Within ωB97X-D3(BJ), gaseous Hf(NMe2)3(OEt)⁺ (doublet, cation of: tris(dimethylamido)(ethoxo)hafnium) is found to have a center-to-ligand d_min(Hf–N) of 2.001 Å, a center-to-ligand d_max(Hf–N) of 2.242 Å, a Hf–O interatomic distance of 1.908 Å, a narrowest N–Hf–N angle of 100 degrees, a widest N–Hf–N angle of 115 degrees and a smallest angle subtended at hafnium by its nitrogen and oxygen neighbours of 105 degrees.

gaseous Hf(NMe2)3(O2CH) was studied in PBE0-D3(BJ), where its min. d(Hf-N) (central atom–ligand) equals 2.010 Å, its longest Hf–N distance from central atom to ligand equals 2.028 Å, its min. d(Hf-O) (central atom–ligand) equals 2.247 Å, its longest Hf–O distance from central atom to ligand equals 2.310 Å, its IAO atomic charge at the Hf centre equals 1.43 e and its QTAIM atomic charge q(Hf) at the central atom equals 2.50 e.